DFT-r2SCAN run on TaRh3 [R-3m, #166] finished: lattice constant a = 5.483 Å, lattice constant c = 19.95 Å, density = 14.09 g/cm³, mean distance to the nearest neighbour = 2.701 Å, shortest distance between two atoms = 2.695 Å
DFT-r2SCAN run on (111)-oriented L12 VCo3 surface, t_film = 10.0 Å (remark: doubtful) finished: calculated band gap = 0.00 eV
DFT-r2SCAN run on Al3As2Sb [Pm], neutral Sb vacancy (site 1 of 2), 48-atom cell finished: net spin moment of the cell = 1 μB, largest spin moment on one atom = 0.190 μB
PET-OMat-S (machine-learned potential) run on Bi10Te3 [R-3m, #166], neutral bismuth-on-tellurium antisite defect (BiTe) (6-fold site), supercell size: 52 atoms, chemical potential limit: Bi-rich (remark: doubtful: it includes the strain energy of another functional's geometry) finished: formation energy = 0.40 eV
DFT-HSE06 run on Fr2NaFeCl6 [Fm-3m, #225] finished: formation energy = -1.71 eV/atom
PET-OMat-S (machine-learned potential) run on CoNi2Sb [P4/mmm, #123], neutral cobalt vacancy (VCo), 32-atom supercell, elemental reference states finished: formation energy = 0.27 eV
rMS-RPBEl run on NaZr2VF11 [C2/m, #12], fluorine-site sulfur (S_F) (site 4 of 5), 1 out of 22 finished: net spin moment of the cell = 5 μB, largest spin moment on one atom = 2.319 μB
vdW-DF3-opt1 run on CsIBr2 [R-3m, #166] finished: lowest optical phonon at the zone centre (negative if imaginary) = 49.19 cm⁻¹
DFT-HSE06 run on (100)-oriented Au2AgIn surface [I-4m2, #119], t_film = 10.2 Å (remark: doubtful: it includes the strain energy of another functional's geometry) finished: surface energy = 0.88 J/m2
PBEsol0 run on Li6UO6 [R-3m, #166], lithium-site sodium (NaLi), Na doping level: 8.33% finished: calculated widest gap near the Fermi level = 4.989 eV, calculated gap between filled and empty levels = 4.989 eV
HSEsol+SOC run on (110)-oriented ordered Ge0.25Si0.75 surface [I-42d, #122], 15.5-Å-thick slab passivated with hydrogen finished: calculated band gap = 1.39 eV
r2SCAN+D3(BJ) run on Ag2HgGeS3Te [Cm, #8], tellurium-site phosphorus (PTe), 1 out of 4 (remark: doubtful: the moment doesn't fit the electron count, so bands are partly filled on this k-mesh) finished: net spin moment of the cell = 0.886 μB, largest spin moment on one atom = 0.186 μB
DFT-r2SCAN run on Ta2O5 [Cmmm], Mo substituting for Ta, 25% Mo finished: lattice constant a = 3.876 Å, lattice constant b = 12.91 Å, lattice constant c = 3.838 Å, mean distance from the doped site to its 6 nearest neighbours = 1.967 Å, change in volume per atom = -0.500 %
DFT (LDA) run on ordered W2.5Mo2.5Ge3 [P1, #1], neutral germanium vacancy (VGe) (next to 5 Mo and 5 W), 32 atoms/cell finished: density of states within about 0.4 eV of the Fermi level = 0.602 states/eV per atom
rVV10 run on (100)-oriented UCuPO surface [P4/nmm, #129], t_film = 3.7 Å finished: work function = 4.11 eV
PBEsol+SOC run on fcc Cu, substitutional manganese dopant (MnCu), Mn doping level: 12.5% finished: density of states within about 0.4 eV of the Fermi level = 0.477 states/eV per atom, net spin moment of the cell = 3.961 μB, largest spin moment on one atom = 3.622 μB, largest orbital moment on one atom, in size = 0.008 μB